DFT (PBE) predicts that SnGe₃Si₂N₈ (space group Pm) (shear strain of +3% between the [001] and [010] directions) has a strain-induced change in total energy of 1.931 meV/atom and a shear stress σ_s of 1.631 GPa.